Simulation summary

Crystal  Space group  Case  Theory  ΔE_sub [eV]
MgZn3Si2O8  Imm2  Al substituting for Mg, 1 in 4  r2SCAN+D3(BJ)  1.90
HfZr₃Sb₂As₂  P3m1  germanium replacing arsenic (GeAs) (next to 6 Zr), on 1 of 8 sublattice sites  DFT (r2SCAN)  0.93